Simulation summary

Sn-site Ta complexed with Sn-site Zn in rutile SnO2 (P4_2/mnm) (charge +1, spin 1, about C1 symmetry, nucleus: Sn with 6 O at 2.02 to 2.19 Å, 4.93 Å from the atom with the most spin) was studied in hybrid DFT (HSE06) (remark: the isotropic part lacks core polarization), where its isotropic ¹¹⁹Sn hyperfine coupling constant A_iso equals 69.6 MHz and its axial component b of the tin-119 hyperfine tensor (A∥ = A_iso + 2b) equals 3.07 MHz.